## Ba4ZnCdAs2Sb2 (Cm)
r²SCAN results
onset energy of strong light absorption (abs. coeff. 10/μm): 1.686 eV
reflectance at 589 nm: 39.60 %
RI at 589 nm: 4.064
extinction coefficient at 589 nm: 1.127
RI at 193 nm: 1.260
extinction coefficient at 193 nm: 1.807

## Pt2Ni3Sn4 (P3m1), neutral Sn-on-Pt antisite (8-fold site), 36-atom cell
PBEsol+DMFT results
max. long-lived d moment (PM state): 0.070 μB
maximum instantaneous local moment of a d shell: 0.974 μB

## InAl2GaP3Sb (Pm, no. 6)
r²SCAN results
directionally averaged hole effective mass (harmonic mean): 0.232 m_0
GH: 40.85 GPa
Hill Young's modulus EH: 103.1 GPa
formation energy referenced to the Pm phases of InGa3P3Sb and InAl3P3Sb: 1.744 meV per atom
Poisson's ratio νH in the Hill approximation: 0.262
theoretical Vickers hardness (Hv, empirical model): 6.168 GPa

## Pt3TeS4Se (R3)
rVV10 results
heat of formation: -0.41 eV per atom

## Al2Se5 (C2/m, no. 12)
r2SCAN+D3(BJ) results
a-axis lattice constant: 12.76 Å
lattice parameter b: 3.774 Å
c-axis lattice parameter: 9.011 Å

## niobium monoxide, (110)-oriented slab, thickness ≈ 10 Å, W substituted for the outermost Nb
r2SCAN+rVV10 results
work function: 4.34 eV

## ZrSn2S6 (P-31m, no. 162), I dopant on a S site (I_S), 1-in-18 replacement
LDA results
remark: doubtful: it includes the strain energy of another functional's geometry
substitutional energy: -0.43 eV

## Sc2CoAs (Amm2, no. 38), Zn dopant on an As site (Zn_As), 1-in-6 replacement
PBEsol+DMFT results
max. long-lived d moment (PM state): 0.204 μB
maximum instantaneous local moment of a d shell: 1.438 μB

## BaTiV2O8 (P-3m1, no. 164), Br dopant on an O site (Br_O) (1-fold site), 1-in-24 replacement
mBEEF results
remark: doubtful: the run may have ended in a false, metastable or unconverged electronic or spin state
calculated energy gap between occupied and unoccupied states: 0.000 eV

## Pb2Sn4S3Se3 (P3m1, no. 156), In dopant on a Sn site (In_Sn) (site 4 of 4), 1-in-12 replacement
HSE06 results
calculated max. energy gap near EF: 0.249 eV
calculated energy gap between occupied and unoccupied states: 0.000 eV

## BaCuBi (I41md), (110) surface, 5.0 Å film
r²SCAN results
average nearest-neighbor distance: 2.832 Å
film thickness measured between the outermost atomic centers: 3.653 Å
closest atom–atom distance: 2.581 Å

## face-centered cubic platinum, substitutional Mg (Mg_Pt), 1-in-27 replacement
HSE06 results
substitutional energy: -3.05 eV

## chromia (Immm, no. 71), (010) slab, 3.9 Å thick film
r²SCAN results
remark: not the ground state
E_vac − E_VBM: 4.69 eV

## Rh3PtTe8 (C2/m, no. 12), neutral antisite Rh on the Te sublattice (Rh_Te) (site 1 of 3), 36-site supercell, all Δμ = 0 relative to the elemental phases
GGA-PBEsol results
remark: doubtful: the cell, or its vacuum, may be too small for this result
formation energy E_f: 2.64 eV

## W4Mo3 (R3m, no. 160), neutral vacant W site (Va_W) (next to 1 Mo and 7 W), periodic cell with 28 atoms
r²SCAN results
average outward movement of the atoms coordinating the defect site: -0.018 Å
maximum host-atom displacement: 0.032 Å

## CdZn2SeTe2 (C222, no. 21)
r²SCAN results
calculated max. energy gap near EF: 0.400 eV
calculated energy gap between occupied and unoccupied states: 0.400 eV

## TeSO4 (Cc, no. 9), neutral vacant O site (Va_O) (site 1 of 4), periodic cell with 24 atoms
r2SCAN+rVV10 results
calculated max. energy gap near EF: 2.392 eV
calculated energy gap between occupied and unoccupied states: 2.392 eV

## GeSiN2O (Cc, no. 9), (010) slab, 11.3 Å thick film
HSE06 results
average nearest-neighbor distance: 1.677 Å
film thickness measured between the outermost atomic centers: 9.983 Å
closest atom–atom distance: 1.603 Å

## NbPdCu4 (F-43m, no. 216), neutral B interstitial defect (B_i), 24-site supercell, all Δμ = 0 relative to the elemental phases
GGA-PBEsol results
formation energy E_f: 1.46 eV

## La5Ag4 (C2/m), (010) surface, 6.0 Å film
r²SCAN results
surface energy: 0.83 J/m²

## MgCu2SnSe4 (I-4, no. 82), Bi dopant on a Sn site (Bi_Sn), 1-in-4 replacement
SG4 results
remark: doubtful: it includes the strain energy of another functional's geometry
substitutional energy: 0.92 eV

## Ga5P4As (I-4m2, no. 119), (100) slab, 7.8 Å thick film
vdW-DF3-opt2 results
remark: doubtful: it includes the strain energy of another functional's geometry
surface energy: 0.90 J/m²

## MnSnSb2O8 (Cmmm, no. 65), neutral vacant Sb site (Va_Sb), 24-site supercell, all Δμ = 0 relative to the elemental phases
OFR2 results
remark: not the ground state; doubtful: it includes the strain energy of another functional's geometry
formation energy E_f: 4.80 eV

## Al4PAsSb2 (P3m1, no. 156)
GGA-PBEsol results
heat of formation: -0.25 eV per atom

## AuCu4Sn3 (Pmm2)
r2SCAN+SOC results
DOS within ~0.4 eV of EF: 0.385 states/eV per atom

## Zr2Ta2Rh (I4/mmm, no. 139), (110) slab, 9.4 Å thick film
vdW-DF-C09 results
remark: doubtful: it includes the strain energy of another functional's geometry
surface energy: 2.47 J/m²

## lanthanum yttrium sulfide (P21/m, no. 11), (100) slab, 15.6 Å thick film
r²SCAN results
calculated energy gap: 1.47 eV

## MgPd5Ga2 (I4/mmm, no. 139), neutral antisite Mg on the Ga sublattice (Mg_Ga), 32-site supercell, all Δμ = 0 relative to the elemental phases
GGA-PBEsol results
formation energy E_f: 0.05 eV

## Rh2Ni (Pmmn), (010) surface, 9.2 Å film
r²SCAN results
work function: 4.91 eV

## gallium(III) sulfide (Cm, no. 8), (010) slab, 5.5 Å thick film
HSE06 results
E_vac − E_VBM: 6.25 eV

## InTeI (C2/m)
MN12-SX results
calculated max. energy gap near EF: 1.546 eV
calculated energy gap between occupied and unoccupied states: 1.546 eV

## In3AlSb3As (Pm, no. 6)
r²SCAN results
formation energy referenced to the Amm2 phases of In3AlSb4 and In3AlAs4: 20.89 meV per atom